When B_{i} in cubic diamond (C) (total magnetic moment 0 μB for q = +1 and 1 μB for q = 0, metastable configuration at q = +1) is calculated with r²SCAN (remark: such values missed their lab check), the emission FWHM at 0 K for electron capture in charge state +1 is 0.24 eV and the photoluminescence linewidth at 0 K for recombination of a valence-band hole with the defect in charge state 0 is 0.24 eV. When Nb_{Hf}-H_{i} in baddeleyite-type HfO2 (spin magnetic moments of 0 and 1 μB in charge states 0 and -1, respectively) is calculated with DD-r²SCAN (remark: the host also self-traps holes; such values missed their lab check), the photoluminescence linewidth at 0 K for recombination of a valence-band hole with the defect in charge state -1 is 0.54 eV.